AgRuLa2 (space group Fm-3m) | r2SCAN | reflectivity at 450 nm 51 % | reflectivity at 550 nm 57 % | reflectivity at 633 nm 56 % | reflectivity at 650 nm 56 %
CdHg2Th (space group Fm-3m) | r2SCAN | reflectivity at 450 nm 51 % | reflectivity at 550 nm 56 % | reflectivity at 633 nm 58 % | reflectivity at 650 nm 58 %
In3Y7C2 (space group Cmmm) | r2SCAN | EFG tensor eigenvalue Vzz for C 0.26 ×10²¹ V/m² | EFG asymmetry parameter η at the C site 0.23
ThSrLi2F8 (space group I-4) | r2SCAN | distance between the nearest lithium and fluorine atoms 1.89 Å | distance between the nearest thorium and fluorine atoms 2.32 Å | distance between the nearest strontium and fluorine atoms 2.47 Å